Computed values

| Formula | Case | Method | Remark | Result |
|---|---|---|---|---|
| a-SiO2 surface, OH coverage 4.1 nm⁻² | reaction O-H* + O-Mo(NtBu)2(NMe2)* → (O)2Mo(NtBu)2* + HNMe2 (later ligand exchange; following O-H* + Mo(NtBu)2(NMe2)2 → O-Mo(NtBu)2(NMe2)* + HNMe2; the grafted Mo is bonded to one O of the surface), 1.45 nm² simulation cell | r²SCAN+rVV10 | one patch of a glass that a learned potential made | Bader charge of the reacting O atom at the transition state -1.57 e; Bader charge of the reacting H atom at the transition state 0.55 e; Bader charge of the reacting Mo atom at the transition state 2.29 e; Bader charge of the reacting N atom at the transition state -1.19 e |
| amorphous TiO2 with 4.1×10¹⁴ OH/cm² | reaction O-H* + MoO2Cl2 → O-MoO2Cl* + HCl at a full inhibitor layer of bis(dimethylamino)dimethylsilane (bound by SiMe2(NMe2)2 + H* → SiC4H12N* + C2H7N; 2.0 per nm²), 1.46 nm² periodic slab model | r²SCAN+rVV10 | one patch of a glass that a learned potential made | Bader charge of the reacting O atom at the transition state -1.13 e; Bader charge of the reacting H atom at the transition state 0.49 e; Bader charge of the reacting Mo atom at the transition state 2.59 e; Bader charge of the reacting Cl atom at the transition state -0.52 e |
| clean amorphous Al2O3 surface | reaction HfCl4 → HfCl3* + Cl* (dissociative adsorption), computational cell spanning 1.11 nm^2 | r²SCAN+rVV10 | one patch of a glass that a learned potential made; charges from the smooth valence density | Bader charge of the reacting O atom at the transition state -1.54 e; Bader charge of the reacting Al atom at the transition state 2.48 e; Bader charge of the reacting Hf atom at the transition state 2.44 e; Bader charge of the reacting Cl atom at the transition state -0.76 e |
| Ru (0001), bare | reaction [C2H3O2]* + Ru(tmm)(CO)3 → [C2H3O2]Ru(tmm)(CO)2* + CO (Ru(tmm)(CO)3 = tricarbonyl(trimethylenemethane)ruthenium) at a full inhibitor layer of acetic acid (bound by AcOH → C2H3O2* + ½ H2; 7.6 per nm²), less one molecule per cell,, 1.57 nm² periodic slab model | r²SCAN+rVV10 | an unconfirmed saddle | Bader charge of the reacting O atom at the transition state -1.24 e; Bader charge of the reacting Ru atom at the transition state 0.91 e; Bader charge of the reacting C atom at the transition state 1.11 e |
| hydroxylated rutile SnO2(110), with 4.7 terminal OH and 4.7 bridging OH per nm² | reaction O-H* + O-InMe2* → (O)2InMe* + CH4 (later ligand exchange; following O-H* + InMe3 → O-InMe2* + CH4; the grafted In is bonded to one O and one OH of the surface), 1.29 nm² cell | r²SCAN+rVV10 | sensitive to the slab's thickness | Bader charge of the reacting O atom at the transition state -1.28 e; Bader charge of the reacting H atom at the transition state 0.49 e; Bader charge of the reacting In atom at the transition state 1.66 e; Bader charge of the reacting C atom at the transition state -0.43 e |
| Cu2O(100) with a bridging OH density of 5.6 nm⁻², as a model of the native oxide on Cu | reaction O-[C4H12NSi]* + Hf(NMe2)4 → O-Hf(NMe2)3* + [C4H12NSi]NMe2 (Hf(NMe2)4 = tetrakis(dimethylamido)hafnium) at a full inhibitor layer of bis(dimethylamino)dimethylsilane (bound by SiMe2(NMe2)2 + H* → SiC4H12N* + C2H7N; 1.4 per nm²), less one molecule per cell,, 1.43 nm² periodic slab model | r²SCAN+rVV10 | - | Bader charge of the reacting O atom at the transition state -1.52 e; Bader charge of the reacting Si atom at the transition state 3.08 e; Bader charge of the reacting Hf atom at the transition state 2.49 e; Bader charge of the reacting N atom at the transition state -1.24 e |
| amorphous HfO2 with 6.7×10¹⁴ OH/cm² | reaction C3H9Si* + H2 → C3H10Si + H* at a full inhibitor layer of (dimethylamino)trimethylsilane (bound by SiMe3(NMe2) + H* → SiC3H9* + C2H7N; 2.5 per nm²), 1.19 nm² periodic slab model | r²SCAN+rVV10 | one patch of a glass that a learned potential made | Bader charge of the reacting O atom at the transition state -1.44 e; Bader charge of the reacting Si atom at the transition state 2.96 e |
| beta-Si3N4 (0001) with 6.0 OH and 6.0 NH groups per nm² | reaction O-H* + HfCpCl3 → O-Hf(C5H5)Cl2* + HCl (HfCpCl3 = trichloro(cyclopentadienyl)hafnium), 1.50 nm² periodic slab model | r²SCAN+rVV10 | the slab has a lower form | Bader charge of the reacting O atom at the transition state -1.48 e; Bader charge of the reacting H atom at the transition state 0.46 e; Bader charge of the reacting Hf atom at the transition state 2.40 e; Bader charge of the reacting Cl atom at the transition state -0.51 e |
| a-InGaZnO4 surface, OH coverage 6.9 nm⁻² | reaction O-H* + O-W(NtBu)2(NMe2)* → (O)2W(NtBu)2* + HNMe2 (later ligand exchange; following O-H* + W(NtBu)2(NMe2)2 → O-W(NtBu)2(NMe2)* + HNMe2; the grafted W is bonded to one O and one OH of the surface), 1.16 nm² simulation cell | r²SCAN+rVV10 | one patch of a glass that a learned potential made | Bader charge of the reacting O atom at the transition state -1.28 e; Bader charge of the reacting H atom at the transition state 0.56 e; Bader charge of the reacting W atom at the transition state 2.63 e; Bader charge of the reacting N atom at the transition state -1.21 e |
| amorphous Ta2O5 with 4.7×10¹⁴ OH/cm² | reaction O-H* + HfCl4 → O-HfCl3* + HCl at a full inhibitor layer of (dimethylamino)trimethylsilane (bound by SiMe3(NMe2) + H* → SiC3H9* + C2H7N; 3.9 per nm²), 1.27 nm² periodic slab model | r²SCAN+rVV10 | an unconfirmed saddle; one patch of a glass that a learned potential made; the slab has a lower form | Bader charge of the reacting O atom at the transition state -1.32 e; Bader charge of the reacting H atom at the transition state 0.45 e; Bader charge of the reacting Hf atom at the transition state 2.56 e; Bader charge of the reacting Cl atom at the transition state -0.47 e |
| Mo (110), bare | reaction MoO2Cl2 → MoOCl2* + O* at a full inhibitor layer of acetic acid (bound by AcOH → C2H3O* + O* + ½ H2; 3.9 per nm²), 1.54 nm² periodic slab model | r²SCAN+rVV10 | its electronic state is in doubt | Bader charge of the reacting O atom at the transition state -1.11 e |
| Mo native oxide, modeled as a-MoO3 with 4.1 OH/nm² | reaction OH* + aniline → NHPh* + H2O, 1.46 nm² periodic slab model | r²SCAN+rVV10 | one patch of a glass that a learned potential made | Bader charge of the reacting O atom at the transition state -1.22 e; Bader charge of the reacting Mo atom at the transition state 2.67 e; Bader charge of the reacting N atom at the transition state -1.23 e; Bader charge of the reacting H atom at the transition state 0.59 e |